Simulation summary

v2-sregTM run on rhombohedral Be₁₇Zr₂ (R3̄m), neutral Be vacancy (10-fold site), 38-atom host supercell finished: density of states within about 0.4 eV of the Fermi level = 0.187 states/eV per atom
DFT (LDA) run on chalcopyrite BeGeN₂(110) slab, 7.4 Å thick (remark: doubtful: it includes the strain energy of another functional's geometry) finished: surface energy = 2.72 J/m2
SCAN+rVV10 run on tetragonal ErOs₂Si₂ (I4/mmm) finished: density of states within about 0.2 eV of the Fermi level = 0.574 states/eV per atom, spin polarisation near the Fermi level = -9.98 %, largest spin moment on one atom = 3.097 μB; vs experiment: ordered moment = 8.24 μB (for Er)
MS1 run on tetragonal AuAg₂In(100) slab (I4̄m2), 4.2 Å thick (remark: doubtful) finished: density of states within about 0.2 eV of the Fermi level = 0.295 states/eV per atom
r2SCAN+D4 run on orthorhombic SrO₆Cl₂ (Fdd2), Br incorporated on the Cl sublattice, 1 of 8 replaced (remark: doubtful: it includes the strain energy of another functional's geometry) finished: substitution energy = 0.37 eV
DFT-HSE06 run on orthorhombic RbSr₂TaO₅(010) slab (Immm), 12.5 Å thick finished: theoretical band gap = 3.09 eV
AM05 run on tetragonal In₉SnBi₂ (P4/mmm), neutral In vacancy (site 2 of 4), 24-atom host supercell finished: density of states within about 0.4 eV of the Fermi level = 0.523 states/eV per atom
DFT-HSE06 run on orthorhombic Mg₅PdZn₂ (Fmmm) finished: density of states within about 0.4 eV of the Fermi level = 0.273 states/eV per atom
DFT-HSE06 run on tetragonal NbRu₃Ge₂(110) slab (P4/mmm), 10.6 Å thick finished: density of states within about 0.2 eV of the Fermi level = 0.266 states/eV per atom
HISS run on monoclinic Sn₄Ge₃Si₃ (Cm), Pb incorporated on the Ge sublattice (site 1 of 3), 1 of 9 replaced (remark: doubtful: the average over energy may be far from the value at the Fermi level itself, and can even change the other way) finished: density of states within about 0.4 eV of the Fermi level = 0.072 states/eV per atom
DFT (LDA) run on tetragonal Cs₂MnCl₄Br₂ (I4/mmm) finished: net moment = 0.33 μB/atom
DFT-PBEsol run on tetragonal CaCo₂BP (I4mm) finished: elastic constant C33 = 87.96 GPa, elastic constant C44 = 81.86 GPa, Poisson's ratio (Hill average) = 0.174, longitudinal speed of sound in a polycrystal = 6.364 km/s, transverse speed of sound in a polycrystal = 3.998 km/s, elastic Debye temperature = 557.9 K
PET-OMat-S (machine-learned potential) run on Hf4GeC2P (P-6m2), (11-20) surface, 5.0 Å film finished: surface energy = 2.21 J/m2
DFT-PBEsol run on monoclinic HfWS₄(100) slab (P2₁), 16.9 Å thick finished: work function = 4.88 eV
DFT-r2SCAN run on monoclinic Ba₂Cu₂HfS₅(010) slab (C2/m), 7.8 Å thick finished: electron affinity = 2.62 eV
DFT-r2SCAN run on tetragonal ZrPd₂Cu(100) slab (I4/mmm), 7.9 Å thick finished: mean distance to the nearest neighbour = 2.739 Å, distance between the film's outermost nuclei = 5.970 Å, shortest distance between two atoms = 2.704 Å